Calculated properties

According to r2SCAN on r2SCAN+rVV10 geometries, a surface Ru atom (bonded to 6 Al and 4 Ru; level with the surface's top heavy atom; one of 8 alike) of bare RuAl(110) has a Bader charge of Ru (ground state) of -1.76 e and a Bader charge of Ru (with the core hole, counting its charge) of -1.59 e. According to r2SCAN on r2SCAN+rVV10 geometries, a surface Ru atom (bonded to 9 Ru, and to Cl and Si of the adsorbate; level with the adsorbate-free surface's top heavy atom) beside reacted SiHCl3 (split into Cl2Si (on Ru), H (on Ru) and Cl (on Ru)) on bare Ru(0001) (coverage 0.99 per nm²) (remark: other products may be lower) has a Bader charge of Ru (ground state) of 0.10 e and a Bader charge of Ru (with the core hole, counting its charge) of -0.18 e.